Calculated properties

Within PBEsol, Sb on the Cd site (SbCd) in ordered Cd₀.₂₅Zn₀.₇₅S (space group P4̄3m, cubic) (1 out of 4) (remark: doubtful) is found to have a total magnetic moment per cell of 0.922 μB.

A neutral missing Br atom (VBr) in α-TiNBr (24-atom host supercell) was studied in PBE+D3(BJ) (remark: doubtful), where its total magnetic moment per cell equals 0.090 μB and its largest local spin magnetic moment μ_spin equals 0.011 μB.

In on the Sn site (InSn) (site 1 of 2) in ordered Mg₀.₅Zn₀.₅Sn₂O₅ (space group Amm2, orthorhombic) (1 out of 12) was studied in PBE (remark: doubtful), where its total magnetic moment per cell equals 1 μB.

Within PBE, a neutral missing Lu atom (VLu) (site 2 of 2) in ordered LuTa₀.₅Nb₀.₅O₄ (space group P2, monoclinic) (24-atom host supercell) is found to have a total magnetic moment per cell of 2.999 μB and a largest local spin magnetic moment μ_spin of 0.561 μB.

Within HSE06, Bi on the Sn site (BiSn) in MnSnO₃ (space group R3c, rhombohedral) (1 out of 8) is found to have a total magnetic moment per cell of 1 μB and a largest local spin magnetic moment μ_spin of 4.142 μB.

Within r2SCAN, Lu on the Sr site (LuSr) in fluorite-type SrCl₂ (1 out of 16) (remark: doubtful) is found to have a total magnetic moment per cell of 0.999 μB.

Within PBE+D3(BJ), a neutral missing P atom (VP) (site 3 of 4) in Ga₅NP₄ (space group R3m, rhombohedral) (30-atom host supercell) (remark: doubtful) is found to have a total magnetic moment per cell of 0.002 μB and a largest local spin magnetic moment μ_spin of 0.000 μB.

Within PBEsol, Cl on the O site (ClO) (site 4 of 5) in La₂Si₂O₇ (space group P2₁/m, monoclinic) (1 out of 28) is found to have a total magnetic moment per cell of 0.999 μB and a largest local spin magnetic moment μ_spin of 0.103 μB.

Sb on the Mn site (SbMn) in MnS (space group R3̄m, rhombohedral) (1 out of 14) was studied in LDA (remark: doubtful: the moment doesn't fit the electron count, so bands are partly filled on this k-mesh), where its total magnetic moment per cell equals 4.113 μB and its largest local spin magnetic moment μ_spin equals 4.117 μB.

Ga substituting for Zn (next to 4 S) in Zn5S4Se (space group I-4) (1 in 15) was studied in r2SCAN, where its total magnetic moment per cell equals 0.926 μB and its largest local spin magnetic moment μ_spin equals 0.272 μB.

P on the Si site (PSi) (site 3 of 8) in Ge₃Si₄ (space group R3m, rhombohedral) (4.17% P-doped) was studied in RPBE (remark: doubtful), where its total magnetic moment per cell equals 0.250 μB and its largest local spin magnetic moment μ_spin equals 0.015 μB.

N substituting for O (next to 1 Cd and 3 In) in CdZnIn4O8 (space group F-43m) (12.5% N) was studied in revPBE+D3(BJ), where its total magnetic moment per cell equals 1 μB and its largest local spin magnetic moment μ_spin equals 0.503 μB.

Within PBE+D3, a neutral missing N atom (VN) (site 1 of 4) in ordered MgSn₀.₅Si₀.₅N₂ (space group Pc, monoclinic) (32-atom host supercell) is found to have a total magnetic moment per cell of 1 μB and a largest local spin magnetic moment μ_spin of 0.361 μB.

A neutral missing Zn atom (VZn) in Na₂MnZnSb₂ (space group P4̄m2, tetragonal) (24-atom host supercell) was studied in PBE, where its total magnetic moment per cell equals 0.001 μB and its largest local spin magnetic moment μ_spin equals 3.699 μB.

A neutral Zn vacancy in Zn2Cd3S4Te (space group I-4m2) (30-atom cell) was studied in PBE (remark: doubtful), where its total magnetic moment per cell equals 0.000 μB.

C on the N site (CN) in Zr₃N₄ (space group I4₁/amd, tetragonal) (1 out of 16) was studied in B3LYP+D3(BJ)-ATM (remark: doubtful), where its total magnetic moment per cell equals 0.500 μB and its largest local spin magnetic moment μ_spin equals 0.180 μB.